Simulation summary

Compound, Symmetry, Case, Theory, Result
LiBaPb3B3N6, R-3m, -, hybrid DFT (HSE06), density 6.760 g/cc; average nearest-neighbor distance ⟨dNN⟩ 1.817 Å; unit cell dimension a 10.57 Å; lattice parameter c 6.716 Å; mean distance d_avg of the 6 nearest atoms from the Pb site 2.707 Å
NiAl4, I4/m, +1.2% biaxial strain in the (001) plane, hybrid DFT (HSE06), mean atomic volume 15 A^3/atom
RuPd3Ge2Si2, P4mm, +1.5% biaxial strain parallel to (001), DFT (PBEsol), magnetic moment per atom 0.1 μB per atom
AlSBr, C2/m, -, HSE06+D3, calculated min. direct gap 4.376 eV; total-energy difference E − E_P21/m -5.80 meV atom⁻¹